Calculated properties

Silver substituting for tantalum (AgTa) in TiTaN₂ [I4₁/amd, no. 141] (an ordered alloy) was studied in DFT (r2SCAN), where its q_Bader(Ag) equals 0.53 e, its Ag magnetic moment equals 0 μB, its relaxation volume ΔV_rel equals 5.7 Å³ and its d_min(Ag-N) equals 2.25 angstrom.
Within DFT (r2SCAN), an interstitial silver atom (Agᵢ) in IrO₂ [P4₂/mnm, no. 136] is found to have a q_Bader(Ag) of 0.71 e, an Ag magnetic moment of 0 μB, a relaxation volume ΔV_rel of 13.0 Å³, a d_min(Ag-O) of 2.16 angstrom and a d_min(Ag-Ir) of 2.53 angstrom.
Within DFT (r2SCAN), Ag on Si's site in Ni3Si [Pm-3m] is found to have a q_Bader(Ag) of -0.14 e, an Ag magnetic moment of 0.03 μB, a relaxation volume ΔV_rel of 7.5 Å³ and a d_min(Ag-Ni) of 2.54 angstrom.
Within DFT (r2SCAN), Ag interstitial in a-Al₂O₃ (charge +1, mean over cells' lowest sites) (remark: a learned potential made the glass) is found to have a net atomic charge of Ag from Bader analysis of 0.62 e and a total magnetic moment of 0.0 μB.
Within DFT (r2SCAN), an interstitial Ag atom in a-SiO₂ with an OH:Si ratio of 1:6 (charge 0, mean over cells) (remark: the glass is a bond-switching model) is found to have a q_Bader(Ag) at the migration saddle of 0.16 e, a total spin moment at the transition state (TS) of the hop of 1 μB, a NN distance of Ag (migration transition state, TS) of 2.33 angstrom and a saddle-point strain energy of the amorphous network during migration of 0.41 eV.